With r²SCAN+D3(BJ)-ATM+SOC, we obtain for RhCu2In [P4/mmm] (+2.4% uniaxial strain along [001], other dimensions held) a density of electronic states g(E) within roughly 0.2 eV on either side of the Fermi level of 0.224 states/eV per atom, an average electron speed at the Fermi level of 7.096 10⁵ m/s, a total energy per atom referenced to zero strain of 5.221 meV per atom and an axial stress under uniaxial loading (tensile positive) of 4.841 GPa.
With PBEsol, we obtain for GeSi6C [P-42m, no. 111] (in the unit cell of SnSi6C) a density of electronic states g(E) within roughly 0.2 eV on either side of the Fermi level of 0.074 states/eV per atom.
With PBEsol, we obtain for TiNbNi [Ima2, no. 46] a density of electronic states g(E) within roughly 0.2 eV on either side of the Fermi level of 1.060 states/eV per atom, a shear modulus (VRH average) of 48.13 GPa, an E_Hill of 132.6 GPa, a direction-averaged Drude plasma frequency of 3.183 eV, a directionally averaged resistivity–mean free path product of 12.22 10⁻¹⁶ Ω m² and a Hill-averaged Poisson ratio of 0.378.
Calculations on AgZn3 [I4/mmm, no. 139] (in the unit cell of PdZn3) with HSE06 yield a density of electronic states g(E) within roughly 0.2 eV on either side of the Fermi level of 0.219 states/eV per atom.
Calculations on Ti2Te [I4/mmm, no. 139] with AM05 yield a density of electronic states g(E) within roughly 0.2 eV on either side of the Fermi level of 0.738 states/eV per atom and an average electron speed at the Fermi level of 3.972 10⁵ m/s.
With HSE06, we obtain for CaMg2Ga2 [I4/mmm, no. 139] a density of electronic states g(E) within roughly 0.2 eV on either side of the Fermi level of 0.388 states/eV per atom, a c11 of 43.80 GPa, a c12 of 56.67 GPa, a c13 of 25.88 GPa, a c33 of 101.8 GPa and a c44 of 38.79 GPa.
Calculations on VNb2CN2 [I4/mmm, no. 139] with HSE06 yield a density of electronic states g(E) within roughly 0.2 eV on either side of the Fermi level of 0.350 states/eV per atom.
Calculations on rock-salt InAs [Fm-3m] (-4.5% uniaxial strain along [110], other dimensions held) with r²SCAN yield a density of electronic states g(E) within roughly 0.2 eV on either side of the Fermi level of 0.501 states/eV per atom, an average electron speed at the Fermi level of 8.020 10⁵ m/s and an axial stress under uniaxial loading (tensile positive) of -6.571 GPa.
Calculations on Ta2Zr2VN5 [P-6m2] (on the lattice of Ta2Nb2VN5) with HSE06 yield a density of electronic states g(E) within roughly 0.2 eV on either side of the Fermi level of 0.294 states/eV per atom.
Calculations on Ag3InSnBi [R3, no. 146] with OFR2 (remark: doubtful) yield a density of electronic states g(E) within roughly 0.2 eV on either side of the Fermi level of 0.299 states/eV per atom.
With r²SCAN, we obtain for ZrNbAs [I4/mmm, no. 139] a density of electronic states g(E) within roughly 0.2 eV on either side of the Fermi level of 0.514 states/eV per atom.
With TM, we obtain for LuO3 [Cmcm] a density of electronic states g(E) within roughly 0.2 eV on either side of the Fermi level of 1.075 states/eV per atom.
With HSE06, we obtain for Ba2SrCaSb2 [P-4m2, no. 115] (remark: doubtful: the average over energy may be far from the value at the Fermi level itself, and can even change the other way) a density of electronic states g(E) within roughly 0.2 eV on either side of the Fermi level of 1.462 states/eV per atom.
Calculations on Zr2TiTe6 [R-3, no. 148] with mBEEF yield a density of electronic states g(E) within roughly 0.2 eV on either side of the Fermi level of 0.330 states/eV per atom.
Calculations on CaLaMg4 [Imm2, no. 44] (in the unit cell of CaLaIn4) with HSE06 yield a density of electronic states g(E) within roughly 0.2 eV on either side of the Fermi level of 0.899 states/eV per atom.
With LDA, we obtain for BiSbAs2 [R3m] (-1% uniaxial strain along [1-100]) a density of electronic states g(E) within roughly 0.2 eV on either side of the Fermi level of 0.220 states/eV per atom, a total energy per atom referenced to zero strain of 0.650 meV per atom and an axial stress under uniaxial loading (tensile positive) of -0.769 GPa.
Calculations on LaFeGe3 [I4mm, no. 107] ((001) in-plane biaxial strain of -0.75%) with r²SCAN+SOC yield a density of electronic states g(E) within roughly 0.2 eV on either side of the Fermi level of 0.476 states/eV per atom, a total energy per atom referenced to zero strain of 1.293 meV per atom and a half-trace of the in-plane stress tensor (compression negative) of -1.538 GPa.
Calculations on MoRuIrO6 [P3m1] (-0.5% biaxial strain in the (0001) plane) with mBEEF yield a density of electronic states g(E) within roughly 0.2 eV on either side of the Fermi level of 0.258 states/eV per atom, a spin polarization P close to the Fermi level of 7.70 %, a maximum atom-resolved spin moment of 1.790 μ_B, a total energy per atom referenced to zero strain of 1.007 meV per atom and a half-trace of the in-plane stress tensor (compression negative) of -2.716 GPa.
Calculations on Mo2Ru3Ag2Rh [Amm2, no. 38] (in the unit cell of Mo2Ru3Ir2Rh) with r²SCAN+SOC yield a density of electronic states g(E) within roughly 0.2 eV on either side of the Fermi level of 0.664 states/eV per atom.
Calculations on Ir2PtNi [I-4m2, no. 119] with r²SCAN yield a density of electronic states g(E) within roughly 0.2 eV on either side of the Fermi level of 1.123 states/eV per atom and an average electron speed at the Fermi level of 3.519 10⁵ m/s.
With PBEsol+D3(BJ), we obtain for Sr2AuSb [P4/mmm, no. 123] a density of electronic states g(E) within roughly 0.2 eV on either side of the Fermi level of 0.309 states/eV per atom and an average electron speed at the Fermi level of 6.382 10⁵ m/s.
With r²SCAN+SOC, we obtain for Sr2IrAuC [P4/mmm, no. 123] a density of electronic states g(E) within roughly 0.2 eV on either side of the Fermi level of 0.320 states/eV per atom.
With MN15-L, we obtain for ZrHfIr6 [P4/mmm] a density of electronic states g(E) within roughly 0.2 eV on either side of the Fermi level of 0.630 states/eV per atom.
Calculations on Mo4Ru [I4/m, no. 87] with HSE06 yield a density of electronic states g(E) within roughly 0.2 eV on either side of the Fermi level of 0.737 states/eV per atom.
With PBEsol, we obtain for hcp Ru a density of electronic states g(E) within roughly 0.2 eV on either side of the Fermi level of 0.783 states/eV per atom and an average electron speed at the Fermi level of 6.642 10⁵ m/s.
Calculations on ScTi3N4 [Pm-3m, no. 221] with PBEsol yield a density of electronic states g(E) within roughly 0.2 eV on either side of the Fermi level of 0.393 states/eV per atom.
With r²SCAN, we obtain for Ge3C [P3m1, no. 156] (-2.4% (10-10) biaxial strain, out-of-plane dimension fixed) a density of electronic states g(E) within roughly 0.2 eV on either side of the Fermi level of 0.140 states/eV per atom, a direction-averaged Drude plasma frequency of 2.457 eV, a total energy per atom referenced to zero strain of 17.04 meV per atom, a half-trace of the in-plane stress tensor (compression negative) of -6.979 GPa and an average electron speed at the Fermi level of 4.130 10⁵ m/s.
Calculations on Nb2C [P-3m1] (-3.6% uniaxial strain along [0001], other dimensions held) with PBEsol yield a density of electronic states g(E) within roughly 0.2 eV on either side of the Fermi level of 0.560 states/eV per atom, an average electron speed at the Fermi level of 3.306 10⁵ m/s, a total energy per atom referenced to zero strain of 26.25 meV per atom and an axial stress under uniaxial loading (tensile positive) of -16.63 GPa.
Calculations on TiZn2Ga [P4/mmm, no. 123] (in the unit cell of VZn2Ga) with LDA yield a density of electronic states g(E) within roughly 0.2 eV on either side of the Fermi level of 0.336 states/eV per atom and an average electron speed at the Fermi level of 5.503 10⁵ m/s.
With r²SCAN, we obtain for BaGa3Al [I4mm, no. 107] a density of electronic states g(E) within roughly 0.2 eV on either side of the Fermi level of 0.279 states/eV per atom.
With MS1, we obtain for InAl4N3As2 [I-4m2, no. 119] a density of electronic states g(E) within roughly 0.2 eV on either side of the Fermi level of 0.077 states/eV per atom.
With PBEsol, we obtain for V4NiGaC2 [P-6m2, no. 187] a density of electronic states g(E) within roughly 0.2 eV on either side of the Fermi level of 0.632 states/eV per atom, a shear modulus (VRH average) of 117.0 GPa, an E_Hill of 296.3 GPa, a c11 of 374.0 GPa, a c12 of 125.7 GPa and a c13 of 134.3 GPa.